compound  symmetry  functional  result
hexagonal ScCdGa intermetallic  P-6m2, no. 187  r2SCAN  density of states within about 0.2 eV of the Fermi energy 0.611 states/eV per atom; mean Fermi velocity ⟨vF⟩ 4.991 10⁵ m/s
hexagonal La2GaAl2Pb intermetallic  P-6m2, no. 187  LAK  density of states within about 0.2 eV of the Fermi energy 0.378 states/eV per atom